Crystal; Space group; Theory; Volume per atom [Å³/atom]
VTiS3Se; P3m1; SCAN+rVV10; 19